First-principles data

| crystal | symmetry | case | functional | volume [Å3/atom] |
|---|---|---|---|---|
| Ba3Sr3As2PBr3 | Cm | (010) in-plane biaxial strain of +2.4% | r²SCAN | 36.8 |